Calculated properties

According to r2SCAN+rVV10 on rescaled PBEsol geometries, the close-packed A-type ledge, whose riser is a square microfacet, on the (111) face (titanium termination) of TiN (Fm-3m) (unreconstructed, one layer high, from the vicinal (113) surface with terraces 4.3 Å wide, second lowest-energy edge termination in PBEsol at midway chemical potentials, whose least coordinated atom is Ti with 3 neighbours, with 0.33 more N atoms per period than the crystal and its terraces would have) (remark: this method missed its lab check; run without spin, though a magnetic state lies lower; the unreconstructed terrace may be unstable against steps) has an E_step per period (μ halfway between the pure-element limits) of -417 meV, a step line energy at the midpoint of the chemical potential range bounded by the pure elements of -139.4 meV/Å, a step formation energy per period in the Ti-rich limit (μ_Ti of pure Ti) of 264 meV and a step formation energy per period in the N-rich limit (μ_N of pure N) of -1099 meV.
At the G0W0@ωB97X-D3(BJ)//ωB97X-D3(BJ) level, gaseous GaH3(py) (name: trihydrido(pyridine)gallium) (remark: not checked against measurements) shows an electron binding energy of occupied level 8, numbered downward from the highest with degenerate levels taken together of 14.8 eV, an electron binding energy of occupied level 9, numbered downward from the highest with degenerate levels taken together of 15.8 eV, an electron binding energy of occupied level 10, numbered downward from the highest with degenerate levels taken together of 17.1 eV, an electron binding energy of occupied level 11, numbered downward from the highest with degenerate levels taken together of 17.2 eV, an electron binding energy of occupied level 12, numbered downward from the highest with degenerate levels taken together of 18.8 eV and an electron binding energy of occupied level 13, numbered downward from the highest with degenerate levels taken together of 21.5 eV.
According to r2SCAN+rVV10, a single Ti adatom on Cu(100) under 1.5% of biaxial tension (remark: not checked against measurements) has an Ed (hopping, easiest direction) of 0.396 eV and an exchange-mechanism migration barrier of the adatom at the surface of 0.697 eV.
At the rev-vdW-DF2 level, the reaction cyclo[C(CH2CH3)(SiH)CHCHCHCH]* → (EtCp)* + SiH* on Co/Si-terminated CoSi2(110) (remark: not checked against measurements) shows a surface reaction energy ΔE, each adsorbate in its own cell of -0.44 eV.
According to hybrid DFT (HSE06), the vacancy-nitrogen pair (V_Si–N_C) in 4H-SiC (on the hexagonal site of C and the quasi-cubic site of Si, net spin 1 μB at charge 0 and 2 μB at charge -1) (remark: may be a broken-symmetry spin state; such barriers missed their lab check, and real ones can be far lower) has a classical electron-capture energy barrier from the crossing of the configuration-coordinate curves, initial charge 0 of 2.23 eV, a Marcus barrier for electron capture in charge state 0 of 1.91 eV, a classical hole capture barrier at charge -1 from the configuration coordinate diagram of 1.37 eV and a Marcus barrier for hole capture in charge state -1 of 1.31 eV.
At the ωB97M-V//ωB97X-D3(BJ) level, the AlH(CH3)2···F pre-reaction complex for gas-phase abstraction leading to AlH(CH2)(CH3) + HF (doublet) (remark: not checked against measurements) shows a relative enthalpy ΔH at 298 K (isolated reactants taken as zero) of -344.0 kJ mol⁻¹.
At the hybrid DFT (HSE06) level, the copper-carbon pair (Cu_i–C_O) in low quartz (SiO2) (charge +2, spin 1/2, about C1 symmetry, nucleus: O with 2 Si at 1.58 to 1.64 Å, 2.81 Å from the atom with the most spin) (remark: may be spin-contaminated) shows an isotropic hyperfine interaction with the oxygen-17 nucleus of -9.19 MHz, an anisotropic part b of the ¹⁷O hyperfine interaction (A∥ = a_iso + 2b) of -6.59 MHz, a ¹⁷O CQ of -5.26 MHz, an EFG asymmetry parameter η of 0.12, a Voronoi spin population of the atom of 0.038 electrons and a site-projected net spin of s character (PAW sphere) of 0.001 electrons.
At the hybrid DFT (HSE06) level, a strontium substitutional on aluminum in 2H-AlN (charge 0, spin 1/2, about Cs symmetry, nucleus: Al with 4 N at 1.85 to 1.90 Å, 1.9 Å from the atom with the most spin, mean of 2 alike) (remark: the isotropic part lacks core polarization) shows a ²⁷Al isotropic hyperfine coupling constant of -25.9 MHz and a ²⁷Al anisotropic hyperfine constant b (A∥ = a + 2b) of 0.69 MHz.
According to transition-state theory on rev-vdW-DF2//r2SCAN+rVV10, the reaction O-H* + ZnMe2 → O-ZnMe* + CH4 (first ligand exchange) on a-InGaZnO4 (6.9 OH/nm²) (1.16 nm² cell) (remark: r2SCAN+rVV10 missed its lab check on barriers; one patch of a glass that a learned potential made) has a log10 of the reaction rate per free site (s⁻¹) from the gas phase at 1 Torr and 100 °C of 3.8, a log10 of the reaction rate per free site (s⁻¹) from the gas phase at 1 Torr and 200 °C of 3.2, a log10 of the reaction rate per free site (s⁻¹) from the gas phase at 1 Torr and 300 °C of 2.8, a log10 of the reaction rate per free site (s⁻¹) from the gas phase at 1 Torr and 400 °C of 2.6, a log10 k for the surface reaction of the adsorbed reactant (k in s⁻¹, 100 °C) of 6.4 and a log10 k for the surface reaction of the adsorbed reactant (k in s⁻¹, 200 °C) of 7.8.
According to DFT (r2SCAN), an O atom (bonded to 2 In and 2 Zn; 3.86 Å from the defect) at interstitial H (charge +1; as a hydroxyl; nearest metals In at 2.6 Å, In at 2.7 Å, In at 2.7 Å, In at 2.8 Å and In at 2.9 Å) in amorphous ternary oxide containing indium and zinc in a mole ratio of 1 to 1 (remark: not checked against measurements; a learned potential made the glass; without the cell's charged background, about 0.2 eV higher per unit of positive charge; with the core hole its sign may differ) has an initial-state ΔBE(O 1s) vs. the O mean in the defect-free film of 0.30 eV and an initial-state O 1s core-level binding energy shift relative to the same atom in the defect-free structure of 0.17 eV.
At the rev-vdW-DF2 with HSE06 band edges level, a manganese interstitial in orthorhombic perovskite ZrPbO3 (Pbam) (with the pure elements as reservoirs) (remark: a lower state may be missing; not checked against measurements) shows a formation energy with the Fermi level at midgap of 0.10 eV and an equilibrium charge state for a mid-gap Fermi level of 3 e.
At the DFT (r2SCAN) level, CdTe (F-43m) (in compression along [111], other stresses relaxed) shows a transverse strain ε⊥ orthogonal to [1-10] and the load under an applied compressive strain of 12% of 3.7 %, a transverse strain ε⊥ orthogonal to [1-10] and the load under an applied compressive strain of 14% of 4.3 %, a transverse strain ε⊥ orthogonal to [1-10] and the load under an applied compressive strain of 16% of 4.9 %, a transverse strain ε⊥ orthogonal to [1-10] and the load under an applied compressive strain of 18% of 5.5 %, a transverse strain ε⊥ orthogonal to [1-10] and the load under an applied compressive strain of 20% of 6.1 % and a transverse strain ε⊥ orthogonal to [1-10] and the load under an applied compressive strain of 22% of 6.6 %.
At the transition-state theory with Eckart tunneling on ωB97M-V//ωB97X-D3(BJ) level, the gas-phase protolysis Al(CH3)I2 + HI → AlI3 + CH4 (remark: this method missed its lab check on rates) shows a decadic logarithm of the fraction of reactive collisions in the infinite-pressure limit at 100 °C of -8.7, a decadic logarithm of the fraction of reactive collisions in the infinite-pressure limit at 200 °C of -7.9, a decadic logarithm of the fraction of reactive collisions in the infinite-pressure limit at 300 °C of -7.3 and a decadic logarithm of the fraction of reactive collisions in the infinite-pressure limit at 400 °C of -6.9.
According to TASK on r2SCAN geometries, Zn2SnO4 (P4122) with 6.25% of the Zn sites occupied by Ta (1.5×10²¹ cm⁻³) (periodic array of neutral dopants, site beside 6 O, at the undoped r2SCAN lattice, site symmetry 1, no spin-orbit coupling) (remark: not checked against measurements; its carriers are neither clearly free nor bound) has a host-core-aligned shift of the valence band maximum (VBM) with doping of -0.104 eV, an unfolded weight at the valence band edge Ev of 83 %, a Ta character of the VBM of 0.2 % and an Ev(minority spin) − Ev(majority spin) of 0.006 eV.
According to r2SCAN+rVV10, monoclinic ZrO2:(N,F) (P21/c, N on 3.12% and F on 3.12% of anion sites) (stress-free, Zr32O60N2F2 cell) has an average Bader charge of N of -1.70 e.
At the collision-limit rate theory on ωB97M-V//ωB97X-D3(BJ) level, the gas-phase ligand exchange MnCp2 + AlCl3 → MnCpCl + AlCpCl2 (remark: not checked against measurements; no saddle was found, and the real rate may be far lower; a ground state's spin is unsure; one step's saddle wasn't found in DFT; the pair may be trapped as a complex) shows a common logarithm of an upper bound on the second-order rate coefficient in cm³ molecule⁻¹ s⁻¹ at 100 °C in the infinite-pressure limit of -9.9, a common logarithm of an upper bound on the second-order rate coefficient in cm³ molecule⁻¹ s⁻¹ at 200 °C in the infinite-pressure limit of -9.8, a common logarithm of an upper bound on the second-order rate coefficient in cm³ molecule⁻¹ s⁻¹ at 300 °C in the infinite-pressure limit of -9.7 and a common logarithm of an upper bound on the second-order rate coefficient in cm³ molecule⁻¹ s⁻¹ at 400 °C in the infinite-pressure limit of -9.6.